First-principles data

rev-vdW-DF2 predicts that the band of the rock of CH3 bonded to Ru and Si (mixed with the rock of CH3 bonded to Si; the highest in wavenumber of 3 such; one mode per cell) at the reacting site before the step SiMe3* → SiMe2* + Me* (earlier: SiMe3(NMe2) dissociates at its bond to NMe2) on bare (0001)-oriented Ru (simulation cell of 1.0 nm²) (remark: not checked against measurements) has an infrared intensity (per cell, field normal to the surface) of 29 km/mol.
r²SCAN+rVV10 gives the band of the Si-O stretch of O bonded to C and Si (mixed with the symmetric Si-C stretch of CH3 bonded to Si; one mode per cell) at the reacting site after the step O-H* + SiMe3(OEt) → O-SiMe2(OEt)* + CH4 on alpha-cristobalite SiO2 (101) surface carrying 4.9 × 10¹⁴ single silanols/cm² (simulation cell of 1.6 nm²) (remark: not checked against measurements; the product may have lower forms) an infrared intensity (per cell, field normal to the surface) of 15 km/mol.
DFT-PBEsol gives the band of the bend of OH bonded to Hf and In (the higher in wavenumber of 2 such; one mode per cell) at the reacting site before the step O-H* + O-HfCl3* → (O)2HfCl2* + HCl (earlier: HfCl4 binds at O-H and loses Cl as HCl) on amorphous InGaZnO4 with 6.9 OH/nm² (simulation cell of 1.2 nm²) (remark: not checked against measurements; one small patch, and a learned potential made the glass) an infrared intensity (per cell, field normal to the surface) of 13 km/mol.
DFT-PBEsol gives the band of the bend of GeH bonded to Ge and two Si (2 modes per cell) at the reacting site after the step Si-H* + Hf(NEtMe)4 → Si-Hf(NEtMe)3* + HNEtMe on hydrogen-covered (100) face of Si0.5Ge0.5 (2×1 phase, one H bound to each dimer atom) (simulation cell of 1.2 nm²) (remark: not checked against measurements; one random arrangement of the alloy; the product may have lower forms; rough, from few k-points) an infrared intensity (per cell, summed over both in-plane directions) of 1100 km/mol.
DFT-PBEsol gives the band of the antisymmetric C-H stretch of CH3 bonded to Si (6 modes per cell) at the reacting site after the step N-H* + SiMe3(NMe2) → N-SiMe3* + HNMe2 on a-Si3N4 surface (4.3 NH2 nm⁻², 4.3 NH nm⁻²) (simulation cell of 1.2 nm²) (remark: not checked against measurements; one small patch, and a learned potential made the glass; the product may have lower forms) an infrared intensity (per cell, field normal to the surface) of 22 km/mol.
rev-vdW-DF2 predicts that the band of the bend of CH bonded to two C and Ru (the 5th highest in wavenumber of 6 such; 2 modes per cell) at the reacting site after the step RuCp2 → Ru(C5H5)* + C5H5* on bare (111)-oriented Rh (simulation cell of 1.0 nm²) (remark: not checked against measurements; the product may have lower forms) has an infrared intensity (per cell, field normal to the surface) of 0.1 km/mol.
r²SCAN+rVV10 predicts that the band of the B-H stretch of BH3 bonded to Si (the lower in wavenumber of 2 such; one mode per cell) at the reacting site after the step B2H6(g) → BH3* + BH3(g) (at two neighbouring top atoms (bare Si and bare Si)) on otherwise H-saturated Si(111) surface (simulation cell of 1.2 nm²) (remark: not checked against measurements; the product may have lower forms) has an infrared intensity (per cell, field normal to the surface) of 11 km/mol.
rev-vdW-DF2 gives the band of the S-O stretch of O bonded to S (one mode per cell) at the reacting site after the step OH* + MeSO3H → O3SMe* + H2O on hydroxylated monoclinic HfO2(-111), with 2.3 terminal OH and 2.3 bridging OH per nm² (1.3 nm² cell) (remark: not checked against measurements; the product may have lower forms) an infrared intensity (per cell, field normal to the surface) of 33 km/mol.